Simulation summary

r2SCAN+U run on FeZnRb₆O₅ [No. 8] finished: electron mass (at 8° from [10−1]) = 0.62 m_e, electron mass (across that direction) = 0.48 m_e
r2SCAN+U run on Cs3Rb3ZnCoO5 [Cm] finished: electron mass (along b) = 0.39 m_e, electron mass (at 13° from [101]) = 0.40 m_e, electron mass (at 10° from [10−1]) = 0.50 m_e